First-principles data

r2SCAN meta-GGA gives Ra(OH)Br (Pnma) a mean Bader basin volume V_Bader of Ra of 30.7 Å^3, a mean Bader basin volume V_Bader of O of 18.7 Å^3, a mean Bader basin volume V_Bader of H of 3.4 Å^3 and a mean Bader basin volume V_Bader of Br of 41.5 Å^3. r2SCAN meta-GGA gives La4Cu3O4Se4 (I-42m) a net magnetization of 0.00 μB per atom. r2SCAN meta-GGA predicts that SrPtIn (P-62m) has a nearest-neighbour Pt–In distance of 2.87 Å and a nearest-neighbour Sr–Pt distance of 3.16 Å. r2SCAN meta-GGA gives ThMoB4 (Cmmm) a Re ε_r at 633 nm wavelength of 8.4 and an imaginary part of the dielectric function at 633 nm of 16. r2SCAN meta-GGA predicts that BaZn6Al2 (P4/mmm) has an electric field gradient V_zz at Ba of 1.28 ×10²¹ V/m², a (V_xx − V_yy)/V_zz at the Ba site of 0.00, an abs(C_Q) for Ba of 7.32 MHz, a highest pure quadrupole resonance frequency of barium of 3.66 MHz, an electric field gradient V_zz at Al of 0.14 ×10²¹ V/m² and a (V_xx − V_yy)/V_zz at the Al site of 0.00. r2SCAN meta-GGA predicts that Ba2PdAuAl4 (Amm2) has a Re ε_r at 633 nm wavelength of -1.8 and an imaginary part of the dielectric function at 633 nm of 11. r2SCAN meta-GGA gives HfZr3Si2 (Fmm2) a N(E_F) including spin-orbit coupling of 0.44 per eV per atom and an E_coh with spin-orbit coupling of 6.16 eV atom⁻¹. r2SCAN meta-GGA gives Sc4Ir7Si6 (Im-3m) a Sc 3d orbital occupancy per atom of 1.8, a centroid of the occupied Sc 3d PDOS (E_F = 0) of -2.92 eV, an Ir 5d orbital occupancy per atom of 8.1, a centroid of the occupied Ir 5d PDOS (E_F = 0) of -3.24 eV, a Si 3p orbital occupancy per atom of 2.9 and a centroid of the occupied Si 3p PDOS (E_F = 0) of -3.92 eV. r2SCAN+rVV10 gives Nb2SeS3 (P3m1) a net magnetization of 0.27 μB per atom. r2SCAN+rVV10 gives RbCu2TaSe4 (Ama2) a modulus of rigidity of 12.1 GPa, a Young's modulus of 31.6 GPa, a Poisson's ratio of 0.30, a calculated density of 5.67 g cm⁻³, a bulk modulus under hydrostatic loading of 25.0 GPa and an A_U of 2.2. r2SCAN meta-GGA predicts that Ti4VZn (C2/m) has a Ti 3d orbital occupancy per atom of 3.0, a centroid of the occupied Ti 3d PDOS (E_F = 0) of -1.29 eV, a V 3d orbital occupancy per atom of 3.9, a centroid of the occupied V 3d PDOS (E_F = 0) of -1.76 eV, a Zn 3d orbital occupancy per atom of 9.9 and a centroid of the occupied Zn 3d PDOS (E_F = 0) of -7.21 eV. r2SCAN meta-GGA gives Zr3MnN (Cmcm) a Zr 4d PDOS at E_F (states/eV/Zr atom) of 0.77, a Mn 3d PDOS at E_F (states/eV/Mn atom) of 0.65 and a N 2p PDOS at E_F (states/eV/N atom) of 0.069.